{"formula": "orthorhombic titanium zirconium bismuth antimonide Ti₂Zr₂BiSb", "sg": "Cmcm", "xc": "HSEsol", "remark": "doubtful: the cell and its end members may not have kept one structure", "mixing energy relative to TiZrBi and TiZrSb in the I4/mmm structure [meV per atom]": 3.718}
{"formula": "orthorhombic titanium zirconium bismuth antimonide Ti₄Zr₄Bi₃Sb", "sg": "Amm2", "xc": "r²SCAN", "remark": "doubtful: the cell and its end members may not have kept one structure", "mixing energy relative to TiZrBi and TiZrSb in the I4/mmm structure [meV per atom]": 3.514}